Computed values

Compound; Space group; System; Method; Remark; Ionization energy [eV]; measured
cubic CaF2(311) surface; -; 8.2 Å film; HSEsol; -; 8.52; CaF2 (Fm-3m): ionisation energy 11.96 eV (printed as work function, Fermi energy plus half the gap)
AuPS2; #6; isolated sheet, 1 layer; rev-vdW-DF2; doubtful; 4.97; -
SrSn2Se3; Pmc21; (010) surface, 11.0 Å film; MS1; -; 4.91; -
CuO4Y2(110) surface; #64; 9.8 Å film; PBEsol; -; 4.98; -
Cl3HgTl(100) surface; #62; 9.1 Å film; LDA; -; 6.93; -
CSi; #160; isolated sheet, 1 layer; LDA; -; 5.27; CSi (cubic, F-43m): ionisation energy 7 eV (photoemission threshold)
Cd3Zn2Te5; I-4m2; (100) surface, 8.9 Å film; HISS; -; 5.99; -
SrAg2Te2; C2/c; (110) surface, 9.7 Å film; optPBE-vdW; -; 4.73; -